Simulation summary

| Compound | Space group | System | Theory | Remark | Result |
|---|---|---|---|---|---|
| Ru2PtNiGe4 | Pm | under uniaxial strain of -2% in the [100] direction | MACE-MPA-0 (machine-learned potential) | - | strain energy 2.080 meV atom⁻¹; uniaxial tensile stress (negative in compression) -2.113 GPa |
| tetragonal BaTiO3 | P4mm | under uniaxial strain of -1% in the [100] direction | GGA-PBEsol | - | strain energy 0.942 meV atom⁻¹; uniaxial tensile stress (negative in compression) -2.392 GPa |
| PtNiGeSi | P21 | +3% (100) biaxial strain | GGA-PBE | doubtful: it includes the strain energy of another functional's geometry | strain energy -0.958 meV atom⁻¹ |
| AgCuGa2Se4 | I-4 | -1% biaxial strain in the (001) plane | SevenNet-l3i5 (machine-learned potential) | - | strain energy 0.842 meV atom⁻¹; mean biaxial stress (tension positive) -0.559 GPa |
| PbSnSeTe | P4/mmm | under uniaxial strain of -1% in the [110] direction | PET-OMat-S (machine-learned potential) | - | strain energy 1.079 meV atom⁻¹; uniaxial tensile stress (negative in compression) -1.103 GPa |
| Zn2SSe | P-4m2 | +1% (001) biaxial strain | Stillinger-Weber (force field) | - | strain energy 1.337 meV atom⁻¹; mean biaxial stress (tension positive) 0.995 GPa |
| NbTi3O8 | C2/m | -2.4% (001) biaxial strain | PET-MAD-S 1.6 (machine-learned potential) | - | strain energy 10.26 meV atom⁻¹; mean biaxial stress (tension positive) -6.548 GPa |
| ZrTi6N7 | C2/m | +0.75% biaxial strain in the (001) plane | SevenNet-l3i5 (machine-learned potential) | - | strain energy 1.723 meV atom⁻¹; mean biaxial stress (tension positive) 3.692 GPa |
| HfZrNbN3 | P3m1 | under uniaxial strain of +1.5% in the [0001] direction | PET-OMAD-S (machine-learned potential) | - | strain energy 2.003 meV atom⁻¹; uniaxial tensile stress (negative in compression) 3.683 GPa |
| In2AlN3 | Cmc21 | -0.8% (100) biaxial strain | PET-OMat-S (machine-learned potential) | - | strain energy 1.452 meV atom⁻¹; mean biaxial stress (tension positive) -2.106 GPa |
| ZrNCl | - | ultrathin sheet, uniaxial strain of -0.75% in the sheet plane, transverse to the shortest primitive vector | r²SCAN | - | strain energy 0.507 meV atom⁻¹; uniaxial stress (tension positive) -0.968 N/m |
| MgZn3O4 | Amm2 | -3.6% (010) biaxial strain | PET-MAD-S 1.6 (machine-learned potential) | - | strain energy 21.63 meV atom⁻¹; mean biaxial stress (tension positive) -8.130 GPa |